wurtzite AlP by DFT-r2SCAN => atomic volume 20.6 Å³ per atom